compound & case & method & remark & log10 of the uptake rate on Mo(110) over that on Si3N4 (150 °C) & log10 of the uptake rate on Mo(110) over that on Si3N4 (250 °C) & log10 of the uptake rate on Mo(110) over that on Si3N4 (350 °C) \\
\hline
bare Mo(110) versus amorphous Si₃N₄ with 4.3 NH₂ and 4.3 NH per nm² & initial uptake of tricarbonyl(cycloheptatriene)molybdenum after the inhibitor ethanol (100 Pa; a full layer wherever it stays), precursor supplied at 10 Pa & transition-state theory on optB88-vdW//r2SCAN+rVV10 (no better than guessing on published processes) & r2SCAN+rVV10 missed its lab check on sticking probabilities; first steps on ideal surfaces, not a film's selectivity; one patch of a glass that a learned potential made; the slab has a lower form; this approach missed its lab check on selectivity; uptake on Mo(110) is rough; uptake on Si3N4 is rough & -10.7 & -9.1 & -8.0 \\